Computed values

Sc3Hf3MnTeSe (P-6) by HSE06 hybrid DFT (remark: doubtful: it includes the strain energy of another functional's geometry) → formation energy per atom -0.5 eV atom⁻¹